Calculated properties

G0W0 from r2SCAN gives KMgAs (P4/nmm) a calculated band gap by G0W0 of 2.53 eV.